orthorhombic Na$_{2}$Pb$_{2}$C$_{3}$O$_{9}$ (Amm2) / r²SCAN / occupation n_6s per Pb atom 1.9 / VBM-referenced center of mass of the occupied Pb 6s partial DOS -5.26 eV / occupation n_6p per Pb atom 0.9 / VBM-referenced center of mass of the occupied Pb 6p partial DOS -3.92 eV / occupation n_2p per C atom 1.4 / VBM-referenced center of mass of the occupied C 2p partial DOS -6.14 eV